{"compound": "HgLi2SiS2Se2", "space_group": "Fmm2", "method": "DFT-LDA", "E_f [eV/atom]": -0.84}
{"compound": "InGaFe6", "space_group": "P4/mmm", "method": "r²SCAN", "compression modulus [GPa]": 140}